Calculated properties

Formula, Case, Theory, Remark, Distance from Zr to its nearest bonded O neighbour [angstrom], Largest bonded Zr–O distance [angstrom], Zr-H bond distance [angstrom]
bare monoclinic ZrO2(-111), "surface Zr atom (bonded to 6 O and H; 0.9 Å below the adsorbate-free surface's top heavy atom) beside intact adsorbed SiH2Cl2, coverage 0.75 per nm²", r²SCAN+rVV10, "at best metastable, as a reacted form is lower", 2.05, 2.27, 2.07